DFT results

## polar orthorhombic (Pca21) ZrO2 with Gd on 6.25% of the cation sites and compensating vacancies on 1.56% of the O sites, (111) film at -2% biaxial strain, one quasi-random Zr30Gd2O63 cell, lowest unconstrained path found for polarization reversal in 32 formula units
r²SCAN results
remark: not checked against measurements; the polar phase is strongly distorted
polarization switching barrier: 16.8 meV per formula unit

## Si(100)-2×1:H, with a single H on every dimer atom, reaction H2 → H* + H* (opening one of the surface's Si-Si bonds), 1.18 nm² cell, gas at 10 Pa
transition-state theory on ωB97M-V//r²SCAN+rVV10 results
remark: r2SCAN+rVV10 missed its lab check on barriers
Arrhenius activation energy at 250 °C, relative to the adsorbed state: 2.68 eV
log k (base 10, k in s⁻¹) for the surface reaction from the adsorbed state at 250 °C: -15.2
lg(k_rev/s⁻¹), T = 250 °C: -15.1
log10 of the reaction probability at 250 °C: -27.7

## 2H-WS2 in #194, niobium dopant on a tungsten site, 2H polytype, at the measured lattice, charge -1, atom: S with 2 W at 2.40 Å and 1 Nb at 2.44 Å, 2.4 Å from the defect
HSE06 ΔSCF on r²SCAN geometries results
remark: such values missed their lab check, which had only other elements
S 2p BE shift vs. pristine crystal: -0.79 eV

## amorphous indium zinc oxide with an atomic In:Zn ratio of 2:1, Zn atom (bonded to 4 O; 2.93 Å from the defect) at interstitial H (charge -1; as H on metal; nearest metals In at 1.8 Å, In at 1.9 Å, Zn at 2.9 Å, In at 3.0 Å and Zn at 3.4 Å)
r²SCAN results
remark: such values missed their lab check; a learned potential made the glass; usually not the lowest form at this charge
⁶⁷Zn quadrupole coupling constant (C_Q): -16.9 MHz
electric field gradient asymmetry parameter: 0.54

## the gas-phase dissociative electron attachment e⁻ + MoCp(allyl)(CO)2 → Mo(allyl)(CO)2 + Cp⁻
PBE0-D3(BJ)//ωB97X-D3(BJ) results
remark: not checked against measurements; a ground state's spin is unsure
thermochemical onset at 0 K: 3.02 eV

## aqueous conversion of [Zn(C4H4NO2)(H2O)5]⁺ (octahedral, singlet, ligand bound by 1 amide N) to [Zn(C4H4NO2)(H2O)4]⁺ (trigonal bipyramidal, singlet, ligand bound by 1 amide N), balanced by liquid water; ligand, in any protonation state: succinimidate
PBE0-D3(BJ)/SMD//B3LYP-D4 with no outer waters results
remark: not checked against measurements
ΔG⦵ at 25 °C: 2.4 kJ/mol

## amorphous In2O3, In atom (neighbours O at 2.11, 2.12, 2.17, 2.20, 2.25 and 2.54 Å; nearest metal In at 3.21 Å; 2.58 Å from the defect) at interstitial H (charge +1; as a hydroxyl; nearest metals In at 2.6 Å, In at 2.6 Å, In at 2.6 Å, In at 3.1 Å and In at 3.5 Å)
HSE06 on r²SCAN geometries results
remark: such values missed their lab check, which had only other elements; a learned potential made the glass
¹¹⁵In quadrupolar coupling constant C_Q: 228 MHz
electric field gradient asymmetry parameter: 0.67

## polar orthorhombic (Pca21) HfO2 with Lu on 6.25% of the cation sites and compensating vacancies on 1.56% of the O sites, stress-free, one quasi-random Hf30Lu2O63 cell
r²SCAN results
mean static k value at fixed strain: 21.4
clamped static relative permittivity along a (long axis): 19.0
static dielectric constant along b at fixed strain: 22.9
static dielectric constant along the polar c axis at fixed strain: 22.3